First-principles data

Formula	Space group	Case	Theory	Remark	Result
monoclinic HfO2	P21/c	In on Hf's site next to Si on Hf's site, charge -1, atom: Si with 4 O at 1.63 to 1.71 Å, part of the defect	r²SCAN	-	ground-state Bader charge of Si 3.16 e
bare β-Si3N4 (0001) surface	-	surface Si atom (bonded to 3 N, and to C of the adsorbate; 0.3 Å below the adsorbate-free surface's top heavy atom) beside intact adsorbed SiMe4, coverage 0.67 per nm²	r2SCAN on r2SCAN+rVV10 geometries	the surface is metastable, as it has a lower form; at best metastable, as a reacted form is lower	ground-state Bader charge of Si 2.98 e; Bader charge of Si with the core hole (hole charge included) 2.70 e
adsorbate-free Pt (111) facet	-	Si atom (in SiH; bonded to H, and to 3 Pt of the surface; one of 2 alike) of reacted Si2H6 (split into 2 × SiH (on Pt) and 4 × H (on Pt)), coverage 0.94 per nm²	r2SCAN on r2SCAN+rVV10 geometries	other products may be lower	ground-state Bader charge of Si 2.11 e; Bader charge of Si with the core hole (hole charge included) 0.74 e; ΔN_Bader of the adsorbate (core-hole state minus ground state, overestimates charge transfer) 2.03; CLS_max − CLS_min for Si 2p3/2 over like atoms (initial state) 0.11 eV
cubic Y2O3	Ia-3	Hf on Y's site next to Si on Y's site, charge -2, on the Y site with 6 O at 2.25 to 2.33 Å and the Y site with 6 O at 2.28 Å, atom: Si with 2 O at 1.77 to 1.81 Å, part of the defect	r²SCAN	-	ground-state Bader charge of Si 0.57 e
4H-CSi	-	nearest-neighbor B_Si–Ge_Si pair, 4H polytype, charge -1, on the Si site with 4 C at 1.89 to 1.90 Å	r²SCAN	-	Si Bader charge (one atom, 3.4 Å from the defect center) 2.76 e; Si Bader charge averaged over 4 atoms located 4.0 Å from the center of the defect 2.75 e; Si Bader charge (one atom, 4.5 Å from the defect center) 2.75 e
bare GaAs(110)	-	Si atom (in H2ISi; bonded to 2 H and I, and to As of the surface) of reacted SiH2I2 (split into H2ISi (on As) and I (on Ga)), coverage 0.74 per nm²	r2SCAN on r2SCAN+rVV10 geometries	other products may be lower	ground-state Bader charge of Si 2.10 e; Bader charge of Si with the core hole (hole charge included) 0.85 e; ΔN_Bader of the adsorbate (core-hole state minus ground state, overestimates charge transfer) 0.87
hydroxylated α-Al2O3(0001), with 5.1 terminal OH and 5.1 bridging OH per nm²	-	Si atom (in C3H9Si; bonded to 3 C, and to O of the surface) of the adsorbed product of the step O-H* + SiMe3(NMe2) → O-SiMe3* + HNMe2, coverage 0.73 per nm²	r2SCAN on r2SCAN+rVV10 geometries	the product may have lower forms	ground-state Bader charge of Si 2.92 e; Bader charge of Si with the core hole (hole charge included) 2.29 e; ΔN_Bader of the adsorbate (core-hole state minus ground state, overestimates charge transfer) 0.21
θ-TaN(0001), with a full layer of NH in the places of the next N	-	Si atom (in C3H9Si; bonded to 3 C, and to N of the surface) of the adsorbed product of the step N-H* + SiMe3(NMe2) → N-SiMe3* + HNMe2, coverage 1.12 per nm²	r2SCAN on r2SCAN+rVV10 geometries	an idealized termination; the program warned about the relaxation's electronic state; the product may have lower forms; the hole is probably overscreened in this small cell	Bader charge of Si with the core hole (hole charge included) 2.18 e; ΔN_Bader of the adsorbate (core-hole state minus ground state, overestimates charge transfer) 0.57
(2×1)-reconstructed Si(100) surface with each dimer atom capped by one H	-	surface Si atom (bonded to 3 Si, and to V of the adsorbate; level with the adsorbate-free surface's top heavy atom) beside the adsorbed product of the step Si-H* + VO(OiPr)3 → Si-VO(OiPr)2* + iPrOH, coverage 0.85 per nm²	r2SCAN on r2SCAN+rVV10 geometries	the product may have lower forms	ground-state Bader charge of Si -0.03 e; Bader charge of Si with the core hole (hole charge included) -1.30 e
bare wurtzite ZnO(10-10)	-	Si atom (in Cl3Si; bonded to 3 Cl, and to Zn of the surface) of the adsorbed product of the step Si2Cl6 → SiCl3* + SiCl3* (SiCl3 = trichlorosilyl), coverage 0.75 per nm²	r2SCAN on r2SCAN+rVV10 geometries	the product may have lower forms	ground-state Bader charge of Si 1.88 e; Bader charge of Si with the core hole (hole charge included) 1.43 e; ΔN_Bader of the adsorbate (core-hole state minus ground state, overestimates charge transfer) 0.43
adsorbate-free W (110) facet	-	Si atom (bonded to 2 Cl, and to 4 W of the surface) of intact adsorbed SiH2Cl2, coverage 0.88 per nm²	r2SCAN on r2SCAN+rVV10 geometries	at best metastable, as a reacted form is lower	ground-state Bader charge of Si 1.66 e; Bader charge of Si with the core hole (hole charge included) 0.67 e; ΔN_Bader of the adsorbate (core-hole state minus ground state, overestimates charge transfer) 1.56
bare NiSi (010) substrate (Pnma axes, b < a, c)	-	surface Si atom (bonded to 3 Ni, and to N of the adsorbate; 0.3 Å above the adsorbate-free surface's top heavy atom) beside intact adsorbed Ta(NtBu)(NEt2)3, coverage 0.44 per nm²	r2SCAN on r2SCAN+rVV10 geometries	the thin slab distorts; the surface is metastable, as it has a lower form	ground-state Bader charge of Si 0.66 e; Bader charge of Si with the core hole (hole charge included) 0.03 e